When Ga2AlPSb2 (P3m1) is calculated with PET-OMat-S (machine-learned potential), the compression modulus is 53 GPa.
When Al5P4Sb (Cm) is calculated with r2SCAN (remark: doubtful), the electron effective mass m* is 0.33 m₀.
We ran PBEsol on TiW4 intermetallic (I4/m) and found that its single-crystal elastic constant C33 is 471.5 GPa, its single-crystal elastic constant C44 is 107.2 GPa, its Hill-averaged Poisson ratio is 0.312, its v_L (polycrystal) is 5.070 km/s, its transverse acoustic velocity v_T in polycrystalline form is 2.649 km/s and its θ_D^el is 353.4 K.
We ran LDA on In2BP3 (I-4m2) (remark: doubtful: the gap is so narrow that the bands may be crossed or inverted) and found that its theoretical energy gap is 0.1 eV.
We ran PBEsol on PbHg5Se2Te4 (Cm) (at 2 GPa) (remark: without LO-TO splitting) and found that its top zone-centre optical mode is 188 cm-1.
When CdSnBr4 (C2/m) is calculated with GW (G0W0@HSE06), the theoretical energy gap is 3.8 eV.
When TaAgPd intermetallic (Ama2) is calculated with HSE06, the N(E) within ~0.4 eV of E_F is 0.328 states/eV per atom, the Hill-averaged shear modulus G_H is 41.06 GPa, the VRH Young's modulus is 114.9 GPa, the largest normal-mode wavenumber at the simulation cell's Brillouin-zone center is 198.1 cm-1, the Hill-averaged Poisson ratio is 0.400 and the v_L (polycrystal) is 4.269 km/s.
When LaYCu2O2Te2 (P4mm) is calculated with PBEsol, the formation enthalpy is -1.9 eV/atom.
We ran TASK on barium gallium nitride (Ba3GaN3) (P63/m) and found that its theoretical energy gap is 1.9 eV.
We ran HISS on PtAu2Zn3 intermetallic (P4/mmm) and found that its theoretical energy gap is 0.0 eV.
When zirconium nickel arsenide (Zr2NiAs4) (P-4m2) is calculated with PET-OMat-S (machine-learned potential), the compression modulus is 117 GPa.
When zirconium indium gallium nitride (Zr6InGa2N3) (C2/m) is calculated with MACE-MPA-0 (machine-learned potential), the compression modulus is 123 GPa.
We ran M06 on Na2GeMoN4 (I-4) (+0.8% uniaxial strain along [001]) and found that its theoretical energy gap is 3.7 eV.
When MgScTiCSn (Pmmm) (+2.25% uniaxial strain along [010]) is calculated with SOGGA, the theoretical energy gap is 0.0 eV.
We ran optB86b-vdW on W2Ti2GeSi7 (P4mm) and found that its N(E) within ~0.4 eV of E_F is 0.359 states/eV per atom.
We ran PET-OMat-S (machine-learned potential) on Zr2WMo3 intermetallic (R-3m) (remark: without LO-TO splitting) and found that its top zone-centre optical mode is 314 cm-1.
We ran r2SCAN on SnHfSiGeO7 (P1) (-1.2% uniaxial strain along [001]) and found that its average volume per atom is 13 Å3/atom.
We ran HSE06 on La2AuCu intermetallic (Fm-3m) (remark: without LO-TO splitting) and found that its top zone-centre optical mode is 104 cm-1.
We ran MACE-MPA-0 (machine-learned potential) on BaMg2Au intermetallic (Cmcm) and found that its average volume per atom is 29 Å3/atom.
When K4H2ClBr (P2/m) is calculated with r2SCAN, the lowest optical-branch frequency at the BZ center (negative for an imaginary mode) is 56.52 cm-1.
We ran r2SCAN on ruthenium germanide (Ru5Ge) (P2/m) (-1% uniaxial strain along [010]) and found that its average volume per atom is 14 Å3/atom.
When Al2AsSb (Pmn21) (at 1.5 GPa) is calculated with r2SCAN (remark: without LO-TO splitting), the top zone-centre optical mode is 368 cm-1.
We ran r2SCAN on MgPt2 intermetallic (P-62m) and found that its electron-phonon resistivity at 300 K is 8 uOhm cm.
We ran B1WC on In2Al2As3Sb (Cm) and found that its theoretical energy gap is 1.1 eV.
When Nb6Mo intermetallic (C2/m) is calculated with GFN1-xTB (tight binding), the Hill-averaged shear modulus G_H is 41.96 GPa, the VRH Young's modulus is 111.5 GPa, the Hill-averaged Poisson ratio is 0.329, the v_L (polycrystal) is 4.435 km/s, the transverse acoustic velocity v_T in polycrystalline form is 2.240 km/s and the θ_D^el is 282.5 K.
We ran r2SCAN on Cd3HgS3Se (R3m) and found that its lowest optical-branch frequency at the BZ center (negative for an imaginary mode) is 31.26 cm-1, its Tr(κ_L)/3 at 300 K is 2.445 W/(m·K), its lattice contribution to the thermal conductivity normal to the c axis at 300 K is 2.336 W/(m·K), its c-axis lattice thermal conductivity at 300 K is 2.664 W/(m·K) and its isotopically pure lattice thermal conductivity κ_pure at 300 K, averaged over x, y and z is 2.472 W/(m·K).
We ran PBEsol on Y6C3Se2S (C2/m) and found that its N(E) within ~0.4 eV of E_F is 0.153 states/eV per atom.
When lanthanum platinum zinc silicide (La2PtZnSi2) (P-6m2) is calculated with WC, the N(E) within ~0.2 eV of E_F is 0.801 states/eV per atom.
When YTiZr intermetallic (P3m1) (on the lattice of YScZr) is calculated with SevenNet-l3i5 (machine-learned potential) (remark: without LO-TO splitting), the top zone-centre optical mode is 165 cm-1.
When NbVC (I-42d) is calculated with r2SCAN, the theoretical energy gap is 0.0 eV.
We ran MACE-MPA-0 (machine-learned potential) on Nb4Rh4SbAs3 (P-43m) and found that its lowest optical-branch frequency at the BZ center (negative for an imaginary mode) is 61.29 cm-1.
We ran PBEsol on NbTiMn4 intermetallic (F-43m) and found that its compression modulus is 230 GPa.